HSE06 gives B on Si's site with added H near the interface of pseudomorphic Si0.75Ge0.25 on Si(001) (7.6 Å deep in Si0.75Ge0.25, measured from interface 1) (remark: one site in one model; not checked against measurements) a H binding energy, EF at the valence band top of Si0.75Ge0.25, reference interstitial H 8.3 Å into Si0.75Ge0.25, positive when bound of 0.85 eV, a binding energy (bound if positive) versus interstitial H at a depth of 8.3 Å in Si0.75Ge0.25, Fermi energy at mid-gap of Si0.75Ge0.25 of 0.85 eV and a ΔEb (positive if bound) with respect to H_i 8.3 Å deep in the Si0.75Ge0.25, EF = E_CBM(Si0.75Ge0.25) of -0.05 eV.